First-principles data

initially bare Si0.5Ge0.5(100), with buckled dimers (p(2×2)), after adsorbing 13.1 Br per nm², 1.23 nm^2 surface supercell | r²SCAN+rVV10 (remark: a rebuilt layer, which a real surface needn't reach; from a provisional projection; one random arrangement of the alloy) | mean ICOHP before surface modification of the Si–Ge and Si–Si backbonds that stay unbroken (surface Si that binds 1 of the added Br atoms) -5.34 eV | ICOHP averaged over the intact back bonds from surface Si carrying 1 added Br to its Ge and Si neighbors, after modification -5.41 eV